DFT results

beta-gallium(III) oxide, C_O, charge-state-specific ground-state geometry by DD-r2SCAN (remark: not checked against measurements) -> acceptor ionization energy (0/-1) 4.20 eV, rate of change with pressure of E_T − E_V for the (0/-1) level 1 meV/GPa, rate of change with pressure of E_C − E_T for the (0/-1) level 44 meV/GPa
baddeleyite-type hafnia, Cu_Hf, charge-state-specific ground-state geometry by HSE06 (remark: the spin is unsure; not checked against measurements) -> ε(-1/-2) − E_v 1.51 eV, rate of change with pressure of E_T − E_V for the (-1/-2) level 31 meV/GPa, rate of change with pressure of E_C − E_T for the (-1/-2) level -31 meV/GPa
diamond-cubic Ge in Fd-3m, As on Ge's site next to P on Ge's site, in its lowest form at each charge by DD-r2SCAN (remark: the pair may not be bound) -> ε(+2/+1) − E_v 0.08 eV, rate of change with pressure of E_T − E_V for the (+2/+1) level 6 meV/GPa, rate of change with pressure of E_C − E_T for the (+2/+1) level 42 meV/GPa
InAl7N8 in Cm, interstitial Ag, an ordered alloy by HSE06 (remark: a lower state may be missing; less sure for a partly filled d or f shell; a charge may not be stable; the host's gap may be too narrow; this method missed its lab check) -> ε(+2/+1) − E_v 0.28 eV, E_c − ε(+2/+1) 4.27 eV, ε(+1/-1) − E_v 4.47 eV, E_c − ε(+1/-1) 0.08 eV
silicon, K_Si by HSE06 -> ε(+1/0) − E_v 0.46 eV, donor ionization energy (+1/0) 0.68 eV [experiment: Si (Fd-3m): defect level below the conduction band 0.26 eV (for K, donor), defect level below the conduction band 0.77 eV (for K, donor)]
Al on Mo's site in free-standing monolayer 2H-MoS2 by HSE06 (remark: a charge is only barely stable; such values missed their lab check) -> ε(+1/0) − E_v 0.04 eV, donor ionization energy (+1/0) 2.18 eV, ε(+1/0) vs. vacuum -6.34 eV, ε(-1/-2) − E_v 2.18 eV, E_c − ε(-1/-2) 0.05 eV, ε(-1/-2) vs. vacuum -4.20 eV
O interstitial in amorphous InGaZnO4 (cooling rate 270 K/ps), at a site where it rests at charge 0 as a peroxide ion, with O bonded to In at 2.16 Å, In at 2.19 Å, Zn at 2.37 Å, and O bonded to Zn at 1.96 Å, Zn at 2.06 Å by r2SCAN (remark: a learned potential made the glass; not checked against measurements, and a related check on crystals missed; one site in one model) -> ε(0/-2) − E_v 0.65 eV
wurtzite cadmium sulphide, W_i by r2SCAN+rVV10 with HSE06 band edges (remark: a lower state may be missing; spin-orbit coupling matters here, and is left out; less sure for a partly filled d or f shell; a charge may not be stable) -> ε(+2/+1) − E_v 1.51 eV, E_c − ε(+2/+1) 0.72 eV